When an intermediate of the gas-phase ligand exchange Ti(CH3CH(CH3)O)4 + BH3 → TiH(CH3CH(CH3)O)3 + BH2OCH(CH3)2 (singlet state, after bond formation but before bond cleavage) is calculated with r²SCAN-D4//ωB97X-D3(BJ) (remark: not checked against measurements), the ΔH_298 with respect to the isolated reactants is -125.0 kJ mol⁻¹.
When a shorted capacitor of polar (Pca21) Hf0.5Zr0.5O2 (001) between W(110) electrodes (8 cation planes thick, ordered alloy, bcc W strained to fit the film, abrupt single-domain model, polarization counted from cubic fluorite, with Y in place of all the outermost cations and 1/2 O removed for each outermost cation at its top interface, at the bottom electrode) is calculated with PBEsol on r²SCAN+rVV10 geometries (remark: the same calculation in r2SCAN+rVV10 missed its lab check; includes any change in the interface's bonding), the change in electron Schottky barrier height on polarization reversal (P away from minus toward the electrode) is -0.56 eV.
We ran DFT-r2SCAN on bromine trapped by the silicon vacancy in nickel silicide (NiSi) (Pnma) (Br with 6 Ni and 2 Si neighbors) and found that its lowest of the three local vibrational mode energies of Br (host atoms fixed) is 19 meV, its energy quantum of the second-highest of the three localised bromine vibrations with the host held fixed is 21 meV and its energy of the highest of the three local vibrational modes of Br in a frozen host lattice is 23 meV.
When C substituting for O complexed with Li in an interstitial position in alpha-quartz SiO2 (P3221) (charge 0, spin 1/2, about C1 symmetry, nucleus: Si with 3 O at 1.60 to 1.66 Å and 1 C at 1.86 Å, part of the defect, 1.86 Å from the atom with the most spin) is calculated with r²SCAN on HSE06 geometries, the Voronoi spin population of the atom is 0.010 electrons.
When a surface Co atom (bonded to 9 Co, and to Cl and Sn of the adsorbate; 0.1 Å above the adsorbate-free surface's top heavy atom) beside reacted SnCl4 (split into Sn (on Co) and 4 × Cl (on Co)) on clean Co(0001) surface (adsorbed at an areal density of 1.19/nm²) is calculated with r²SCAN ΔSCF on r²SCAN+rVV10 geometries (remark: its lab check passed, but had no case like this; its calibration, in a metal, may not carry over; other products may be lower; about the mean of a spin-split line), the Co 2p3/2 core-level binding energy relative to EF (calibrated against one experimental peak) is 778.27 eV.
When La on Si's site in TaSi2 (P6222) (rich limits set by the pure elements or spontaneous vacancies, ignoring other compounds) is calculated with DFT-r2SCAN (remark: not checked against measurements), the La impurity formation energy in the Ta-rich limit, referenced to bulk La is 4.57 eV and the La impurity formation energy in the Si-rich limit, referenced to bulk La is 5.26 eV.
When a C atom (bonded to 3 H and C) of intact adsorbed Pt(MeCp)Me3 on clean GaN(10-10) (adsorbed at an areal density of 1.01/nm²) is calculated with r²SCAN ΔSCF on r²SCAN+rVV10 geometries (remark: its lab check passed, but had no case like this; partly dissociated, with a bond stretched by over 18%; at best metastable, as a reacted form is lower), the EB(C 1s) (adsorbate-free surface E_vac = 0, calibrated to one experimental line) is 290.10 eV.
When Os substituting for Ga in zinc-blende GaAs (F-43m) (charge 0, spin 1/2, about C3v symmetry, nucleus: Ga with 4 As at 2.45 to 2.46 Å, 4.09 Å from the atom with the most spin, mean of 3 alike) is calculated with DFT-HSE06 (remark: sensitive to the k-mesh; the isotropic part lacks core polarization), the gallium-69 hyperfine parameter along the principal axis of weakest coupling is 214 MHz, the middle principal value of A(⁶⁹Ga) by magnitude is 217 MHz and the largest-magnitude principal value of the ⁶⁹Ga hyperfine tensor is 240 MHz.